Crystal & Space group & Case & Functional & Distance from the P atom to its nearest neighbour, N (charge +2) [Å] & Displacement of the P atom from the lattice site (charge +2) [Å] & Distance from the P atom to its nearest neighbour, N (charge 0) [Å] & Displacement of the P atom from the lattice site (charge 0) [Å] \\
\hline
InAl7N8 & Cm & P on In's site, an ordered alloy & DFT-HSE06 & 1.68 & 0.03 & 1.76 & 0.13 \\